Simulation summary

| formula | system | functional | result |
|---|---|---|---|
| gaseous LaH⁻ | doublet, anion of: lanthanum monohydride | ωB97X-D3(BJ) | q_Hirshfeld(La) -0.67 e; q_Hirshfeld(H) -0.33 e; Hirshfeld spin density on La 1.00; Hirshfeld spin density on H 0.00 |
| gaseous LaHEt2⁻ | doublet, anion of: diethylhydridolanthanum | ωB97X-D3(BJ) | q_Hirshfeld(La) 0.13 e; net Hirshfeld charge on the single-atom hydrogen ligand of the central lanthanum -0.32 e; charge per ethyl group (Hirshfeld) -0.39 e; Hirshfeld spin density on La 0.85; Hirshfeld spin population of the monatomic H ligand on the central La 0.01; Hirshfeld spin population on each ethyl ligand 0.07 |
| gaseous LaF3 | name: lanthanum trifluoride | ωB97X-D3(BJ) | q_Hirshfeld(La) 1.21 e; partial charge per F atom (Hirshfeld) -0.40 e |
| gaseous LaF3⁺ | doublet, cation of: lanthanum trifluoride | ωB97X-D3(BJ) | q_Hirshfeld(La) 1.53 e; least positive fluorine partial atomic charge (Hirshfeld) -0.30 e; most positive Hirshfeld charge on a single F atom -0.11 e; Hirshfeld spin density on La -0.02; lowest Hirshfeld spin population among the fluorine atoms 0.00; maximum Hirshfeld spin population on a single F atom 0.51 |
| gaseous La(OH)2⁻ | singlet, anion of: dihydroxolanthanum | ωB97X-D3(BJ) | q_Hirshfeld(La) -0.24 e; Hirshfeld q(OH) per ligand -0.38 e |
| gaseous LaOCl⁻ | doublet, anion of: chlorooxolanthanum | ωB97X-D3(BJ) | q_Hirshfeld(La) 0.14 e; q_Hirshfeld(O) -0.67 e; q_Hirshfeld(Cl) -0.47 e; Hirshfeld spin density on La 0.99; Hirshfeld spin density on O 0.00; Hirshfeld spin density on Cl 0.01 |
| gaseous LaMe⁺ | doublet, cation of: methyllanthanum | ωB97X-D3(BJ) | q_Hirshfeld(La) 1.19 e; Hirshfeld partial charge on the methyl (Me) ligand -0.19 e; Hirshfeld spin density on La 0.99; sum of Hirshfeld atomic spin populations over the methyl ligand 0.01 |
| gaseous LaI2(OH) | name: hydroxodiiodolanthanum | ωB97X-D3(BJ) | q_Hirshfeld(La) 0.88 e; partial charge per I atom (Hirshfeld) -0.29 e; q_Hirshfeld(OH) -0.30 e |